| Compound | Case | Functional | Remark | Rh-C bond length in the transition state (breaking bond) [Å] | C-O bond length in the transition state (forming bond) [Å] | ν<sub>imag</sub> of the transition state (magnitude, slab frozen) [1/cm] | net Bader charge of the adsorbate at the transition state [e] | ZPE(TS) − ZPE(reactant state) [eV] |
|---|---|---|---|---|---|---|---|---|
| the reaction Rh(CH2CHCH2)3* + O* → Rh(CH2CHCH2)2* + CH2CHCH2O* on Rh(111) precovered with 5.1 O per nm² | 1.57 nm² cell | rev-vdW-DF2 | the barrier may be too high, as the path starts above the reactants' lowest state; the barrier may be too low, as DFT didn't follow the whole path; DFT didn't follow the whole path | 2.21 | 1.86 | 409 | -0.12 | 0.01 |